Computed values

We ran revTPSS on Pb3ZnS2Te2 in P4/mmm and found that its mean density of states in a window of roughly ±0.2 eV centred on EF is 0.239 states/eV per atom.

When δ-WN in P6̄m2, No. 187 is calculated with r2SCAN+rVV10, the mean density of states in a window of roughly ±0.2 eV centred on EF is 0.476 states/eV per atom and the ⟨vF⟩ is 7.549 10⁵ m/s.

When C54 TiSi2 in Fddd (+2% biaxial strain in the (001) plane) is calculated with WC, the mean density of states in a window of roughly ±0.2 eV centred on EF is 0.371 states/eV per atom.

We ran GFN1-xTB (tight binding) on C2 Ge2 Nb1 Si3 in Amm2, No. 38 (remark: doubtful: it relaxed to a cell whose proportions differ from the given one's by over 8%) and found that its mean density of states in a window of roughly ±0.2 eV centred on EF is 1.017 states/eV per atom, its VRH shear modulus G is 33.50 GPa, its polycrystalline Young's modulus (Hill) is 91.08 GPa, its Poisson's ratio (Voigt–Reuss–Hill average) is 0.359, its speed of sound (longitudinal, polycrystalline) is 5.882 km/s and its aggregate shear-wave velocity VS is 2.756 km/s.

We ran PBEsol on the Ir-Cu compound Ir₂Cu in I4/mmm, No. 139 and found that its mean density of states in a window of roughly ±0.2 eV centred on EF is 1.007 states/eV per atom and its ⟨vF⟩ is 3.593 10⁵ m/s.

When GeSi4C5 in R3m (at 10 GPa) is calculated with PBEsol, the mean density of states in a window of roughly ±0.2 eV centred on EF is 0.157 states/eV per atom.

We ran rev-vdW-DF2 on Hf1 Re1 S2 Te2 in P3m1, No. 156 (at the lattice parameters of MoReS₂Te₂) and found that its mean density of states in a window of roughly ±0.2 eV centred on EF is 0.901 states/eV per atom.

We ran vdW-DF-cx on the Ni-Cd-Ga-Bi compound NiCdGa₄Bi₄ in C222, No. 21 (P = 1.5 GPa) and found that its mean density of states in a window of roughly ±0.2 eV centred on EF is 0.497 states/eV per atom.

When FePtSb (iron platinum antimonide) in P6̄2m, No. 189 is calculated with LDA, the mean density of states in a window of roughly ±0.2 eV centred on EF is 1.419 states/eV per atom, the spin polarisation in the vicinity of the Fermi level is -58.51 % and the largest on-site spin moment is 2.430 Bohr magnetons.

We ran PBE on NbMoTe₄ (niobium molybdenum telluride) in P6̄m2, No. 187 and found that its mean density of states in a window of roughly ±0.2 eV centred on EF is 0.551 states/eV per atom.

We ran PBEsol on NaCr₂S₄ (sodium chromium sulfide) in P2/m, No. 10 and found that its mean density of states in a window of roughly ±0.2 eV centred on EF is 0.726 states/eV per atom, its spin polarisation in the vicinity of the Fermi level is 97.81 % and its largest on-site spin moment is 2.405 Bohr magnetons.

We ran LDA on BaTaO₃ (barium tantalum oxide) in Pm3̄m, No. 221 (-1% biaxial strain parallel to (111)) and found that its mean density of states in a window of roughly ±0.2 eV centred on EF is 0.216 states/eV per atom, its strain-induced change in total energy is 2.767 meV atom⁻¹ and its mean in-plane stress (negative in compression) is -3.154 GPa.

When the Ag-In compound Ag₂In in P6₃/mmc, No. 194 (P = 2.5 GPa) is calculated with PW91, the mean density of states in a window of roughly ±0.2 eV centred on EF is 0.246 states/eV per atom.

We ran PBE on As1 Cu3 P1 in P6̄m2, No. 187 (P = 4 GPa) and found that its mean density of states in a window of roughly ±0.2 eV centred on EF is 0.732 states/eV per atom.

When VWMoSi₆ (vanadium tungsten molybdenum silicide) in Fmm2, No. 42 is calculated with rev-vdW-DF2, the mean density of states in a window of roughly ±0.2 eV centred on EF is 0.336 states/eV per atom.

When Cu3PSb in P-6m2 (on the lattice of Cu3PAs) is calculated with rev-vdW-DF2, the mean density of states in a window of roughly ±0.2 eV centred on EF is 0.649 states/eV per atom.

We ran r2SCAN+rVV10 on the Ta-Nb-W-Mo compound Ta₃NbWMo₃ in Cmm2, No. 35 (+0.5% biaxial strain parallel to (001)) and found that its mean density of states in a window of roughly ±0.2 eV centred on EF is 0.700 states/eV per atom.

When the Ag-Pt compound AgPt in P6̄m2, No. 187 is calculated with BLYP, the mean density of states in a window of roughly ±0.2 eV centred on EF is 0.456 states/eV per atom, the ⟨vF⟩ is 7.816 10⁵ m/s, the free-carrier plasma energy averaged over all directions is 6.583 eV, the ħω_p,ab is 7.168 eV, the Drude plasma energy ħω_p along the c axis is 5.222 eV and the mean ρ0 × λ over crystal directions is 9.099 10⁻¹⁶ Ω m².

When MoVS₄ (molybdenum vanadium sulfide) in P6̄m2, No. 187 (P = 1.5 GPa) is calculated with LDA, the mean density of states in a window of roughly ±0.2 eV centred on EF is 0.498 states/eV per atom and the largest on-site spin moment is 0.000 Bohr magnetons.

When BaAg₂As₂ (barium silver arsenide) in I4/mmm, No. 139 (P = 20 GPa) is calculated with PW91, the mean density of states in a window of roughly ±0.2 eV centred on EF is 0.389 states/eV per atom.

When the Ta-Co-Re compound TaCoRe in P3m1, No. 156 is calculated with RPBE, the mean density of states in a window of roughly ±0.2 eV centred on EF is 0.951 states/eV per atom, the ⟨vF⟩ is 3.311 10⁵ m/s, the spin polarisation in the vicinity of the Fermi level is -51.74 % and the largest on-site spin moment is 1.738 Bohr magnetons.

We ran LDA on Hf3ZrN2 in Amm2 (-2.4% uniaxial strain along [001]) and found that its mean density of states in a window of roughly ±0.2 eV centred on EF is 0.445 states/eV per atom.

When TiAgPt2 in P4/mmm (on the lattice of TiAgAl2) is calculated with PBEsol, the mean density of states in a window of roughly ±0.2 eV centred on EF is 1.074 states/eV per atom, the ⟨vF⟩ is 2.174 10⁵ m/s, the spin polarisation in the vicinity of the Fermi level is 49.11 %, the largest on-site spin moment is 0.490 Bohr magnetons, the free-carrier plasma energy averaged over all directions is 3.586 eV and the ħω_p,ab is 3.174 eV.

We ran r²SCAN on B1 TaC and found that its mean density of states in a window of roughly ±0.2 eV centred on EF is 0.304 states/eV per atom and its ⟨vF⟩ is 9.961 10⁵ m/s.